Simulation summary

Calculations on Cr at the symmetric [1-210] tilt grain boundary with (10-12) boundary plane in hcp Ru (Γ = 1/0.69 atoms/nm²) with r2SCAN meta-GGA (remark: only its sign was checked against measurements) yield a Rice-Wang change in the work of separation per solute atom (negative if embrittling) (solute left where the cleavage finds it) of 0.10 eV and a change in the work of separation per area (solute left where the cleavage finds it) of 0.02 J/m².
Calculations on fcc Cu Σ9 (221)[1-10] symmetrical tilt grain boundary with Si impurity (Γ = 1/0.77 atoms/nm²) with DFT (PBEsol) (remark: only its sign in r2SCAN was checked against measurements) yield a Rice-Wang change in the work of separation per solute atom (negative if embrittling) (solute at its most stable site on either fracture surface) of -0.13 eV.
Calculations on Si solute at the Σ9(114)[1-10] STGB in bcc Mo (Γ = 1/0.84 atoms/nm²) with DFT (PBEsol) (remark: only its sign in r2SCAN was checked against measurements) yield a Rice-Wang change in the work of separation per solute atom (negative if embrittling) (solute at its most stable site on either fracture surface) of -0.43 eV.
Calculations on S substituting for Ir at the Σ5 (310)[001] symmetric tilt grain boundary in IrAl with the CsCl structure (Γ = 1/0.85 atoms/nm²) with DFT (PBEsol) (remark: not checked against measurements; a lower, rearranged form isn't counted) yield a Rice-Wang change in the work of separation per solute atom (negative if embrittling) (solute at its most stable site on either fracture surface) of -1.76 eV.
With RPBE, we obtain for fluorine segregated at the Mo(110)∥Si-terminated 3C-SiC(111) coincidence interface (1 solute per 0.84 nm², 6:5 surface unit cell match, twist angle 19.5°, SiC strain 2.3% and 0.2%) (remark: the same calculation in r2SCAN missed its lab check; an idealized interface, with no sites tried inside the SiC; includes a transfer of charge that parted faces wouldn't have) a Rice-Wang change in the work of separation per solute atom (negative if embrittling) (solute on the SiC fracture surface) of -4.22 eV.
With r2SCAN meta-GGA, we obtain for sulfur at the Σ3 (112)[1-10] symmetric tilt grain boundary in fcc iridium (Γ = 1/0.72 atoms/nm²) (remark: only its sign was checked against measurements) a Rice-Wang change in the work of separation per solute atom (negative if embrittling) (solute left where the cleavage finds it) of -2.54 eV and a change in the work of separation per area (solute left where the cleavage finds it) of -0.56 J/m².
Calculations on H-segregated Mo(110)/Ru(0001) coincidence interface (area per solute 1.05 nm², surface cell ratio 15:16, relative rotation 24.7°, residual Ru strain 3% / 0.9%) with RPBE (remark: the same calculation in r2SCAN missed its lab check; an idealized interface, with no sites tried inside the Ru) yield a Rice-Wang change in the work of separation per solute atom (negative if embrittling) (solute on the Mo fracture surface) of -0.85 eV.
With RPBE, we obtain for Cl at the coincidence boundary between Mo (001) and TiN (001) (1 solute per 0.79 nm², 8:9 surface unit cell match, twist angle 45°, TiN strain -0.7% and -0.7%) (remark: the same calculation in r2SCAN missed its lab check; an idealized interface, with no sites tried inside the TiN) a Rice-Wang change in the work of separation per solute atom (negative if embrittling) (solute on the TiN fracture surface) of -2.73 eV.